Within r2SCAN, SrCa2CdF8 [Pmmm] is found to have an effective mass of holes in the b direction of 3.9 m_0, a mh* (∥ a) of 5.3 m_0 and a hole effective mass along the c axis of 19 m_0.
UNdH2Br4 [P-6m2, No. 187] was studied in r2SCAN+rVV10, where its hole effective mass in the ab plane equals 8.3 m_0.
Within r2SCAN+U+rVV10, PdFe2KCl8 [C2/m, No. 12] is found to have an effective mass of holes in the b direction of 1.3 m_0.
Within r2SCAN, IrRuZnBa3O9 [P-3m1, No. 164] is found to have a hole effective mass in the ab plane of 4.6 m_0.
Within r2SCAN+U, V2FeO5 [Cmcm, No. 63] is found to have a mh* (∥ a) of 2.0 m_0, an effective mass of holes in the b direction of 9.1 m_0 and a hole effective mass along the c axis of 15 m_0.
LaCO3F [P-62m, No. 189] was studied in r2SCAN, where its hole effective mass along the c axis equals 0.89 m_0.
MgCe2N2Se2 [C2/m, No. 12] was studied in r2SCAN, where its mh* at 14° from [10−1] equals 0.35 m_0, its mh* at 17° from [101] equals 0.97 m_0 and its effective mass of holes in the b direction equals 2.2 m_0.
AlMgNaCl6 [P-31c, No. 163] was studied in r2SCAN, where its hole effective mass in the ab plane equals 10 m_0 and its hole effective mass along the c axis equals 2.2 m_0.
Rb2H2Cl3F [Fmm2, No. 42] was studied in r2SCAN, where its effective mass of holes in the b direction equals 0.65 m_0, its hole effective mass along the c axis equals 7.8 m_0 and its mh* (∥ a) equals 16 m_0.
Within r2SCAN, Sm3FeAlS7 [P63] is found to have a hole effective mass in the ab plane of 18 m_0 and a hole effective mass along the c axis of 1.7 m_0.
Ca2AtBr3 [R-3m, No. 166] was studied in r2SCAN+rVV10, where its hole effective mass in the ab plane equals 2.1 m_0 and its hole effective mass along the c axis equals 0.80 m_0.
KBa2P5O15 [Pc] was studied in r2SCAN, where its hole effective mass along the c axis equals 21 m_0 and its effective mass of holes in the b direction equals 23 m_0.
Within r2SCAN, PbRbClF2 [Cmcm, No. 63] is found to have a hole effective mass along the c axis of 6.8 m_0, a mh* (∥ a) of 14 m_0 and an effective mass of holes in the b direction of 30 m_0.
Within r2SCAN+rVV10, Cd3Nd2Ba4Se10 [Cmc2_1, No. 36] is found to have an effective mass of holes in the b direction of 0.42 m_0, a mh* (∥ a) of 1.8 m_0 and a hole effective mass along the c axis of 15 m_0.
Within r2SCAN, CsK2Mg2F7 [I4/mmm] is found to have a hole effective mass in the ab plane of 1.6 m_0.
C12H22Co5O14 [P-1, No. 2] was studied in r2SCAN+rVV10, where its mh* at 19° from [110] equals 24 m_0 and its mh* at 13° from [1−10] equals 48 m_0.
C13H8Cl2N6O2 [P-1, No. 2] was studied in r2SCAN+rVV10, where its mh* (2° from b*) equals 18 m_0 and its hole effective mass along the c axis equals 22 m_0.
Within r2SCAN, V2Sr2O7 [Cmc2_1, No. 36] is found to have a mh* (∥ a) of 0.97 m_0 and a hole effective mass along the c axis of 25 m_0.
Within r2SCAN+rVV10, Cd3Te2S [P3m1, No. 156] is found to have a hole effective mass in the ab plane of 0.45 m_0 and a hole effective mass along the c axis of 4.0 m_0.
UK2Br6 [P-31m, No. 162] was studied in r2SCAN+rVV10, where its hole effective mass in the ab plane equals 50 m_0 and its hole effective mass along the c axis equals 18 m_0.
Lu2O5C [Cmcm, No. 63] was studied in r2SCAN, where its hole effective mass along the c axis equals 1.2 m_0, its effective mass of holes in the b direction equals 2.0 m_0 and its mh* (∥ a) equals 4.0 m_0.
Within r2SCAN, V2K2RbCsO7 [C2/m, No. 12] is found to have a hole effective mass at 2° from the a axis of 6.3 m_0, an effective mass of holes in the b direction of 6.4 m_0 and a hole effective mass at 2° from the normal to the ab plane of 15 m_0.
Within r2SCAN+U, MoLi5O5 [C2/m, No. 12] is found to have an effective mass of holes in the b direction of 3.9 m_0 and a mh* at 12° from [10−1] of 34 m_0.
Within r2SCAN, CaHf4P6O24 [R-3, No. 148] is found to have a hole effective mass in the ab plane of 8.8 m_0 and a hole effective mass along the c axis of 38 m_0.
AgNa2KCl4 [Cmcm, No. 63] was studied in r2SCAN+rVV10, where its mh* (∥ a) equals 1.3 m_0 and its hole effective mass along the c axis equals 8.6 m_0.
CdSb2F12 [P-1, No. 2] was studied in r2SCAN+rVV10, where its mh* at 11° from [101] equals 12 m_0, its effective hole mass along a direction tilted 17° from the normal to the b–c plane equals 14 m_0 and its mh* at 30° from [1−1−1] equals 26 m_0.
Within r2SCAN+rVV10, Rb8I4Br3Cl [R-3m, No. 166] is found to have a hole effective mass in the ab plane of 2.9 m_0 and a hole effective mass along the c axis of 31 m_0.
C6H4Cl2N2NiO [P2/c, No. 13] was studied in r2SCAN+rVV10, where its mh* (∥ a) equals 0.54 m_0.
Within r2SCAN+U+rVV10, VInK2Cl6 [P-1, No. 2] is found to have a hole effective mass at 7° from the a axis of 0.57 m_0, a hole effective mass at 26° from the normal to the ab plane of 1.3 m_0 and a mh* (10° from b*) of 1.5 m_0.
Within r2SCAN, TiPbLi2O4 [Pmn2_1, No. 31] is found to have a hole effective mass along the c axis of 0.92 m_0, a mh* (∥ a) of 1.3 m_0 and an effective mass of holes in the b direction of 13 m_0.
Within r2SCAN+rVV10, C12H11Br2CuN3 [P2_1, No. 4] is found to have a hole effective mass at 2° from the normal to the ab plane of 1.9 m_0, an effective mass of holes in the b direction of 4.5 m_0 and a hole effective mass at 2° from the a axis of 28 m_0.
V2SrO2F8 [C2/m, No. 12] was studied in r2SCAN+rVV10, where its effective mass of holes in the b direction equals 6.6 m_0, its hole effective mass at 16° from the a axis equals 6.9 m_0 and its hole effective mass at 16° from the normal to the ab plane equals 8.9 m_0.